Computed values

When ZrNI [R-3m] is calculated with vdW-DF3-opt2, the calculated E_g is 0.66 eV.
When larnite (Ca₂SiO₄) is calculated with DD-r²SCANH, the calculated E_g is 8.47 eV.
We ran r2SCAN on LiCl·H₂O [#38] and found that its calculated E_g is 5.69 eV.
When orthorhombic NiGe [Pnma] is calculated with r2SCAN, the calculated E_g is 0.00 eV.
Measurements on SnO (P4/nmm) find a band gap of 0.7 eV (indirect, optical absorption). When alpha-SnO is calculated with r²SCAN+rVV10, the calculated E_g is 0.00 eV.
When Pb8Zn3F22 [P21/c] is calculated with r2SCAN, the calculated E_g is 4.59 eV.
Experimentally, AlAs (cubic, F-43m) has a band gap of 2.16 eV (indirect). We ran DD-r²SCANH with spin-orbit coupling on wurtzite AlAs and found that its calculated E_g is 2.58 eV.
We ran r2SCAN on Cu1 F4 Mg1 [#65] and found that its calculated E_g is 0.81 eV.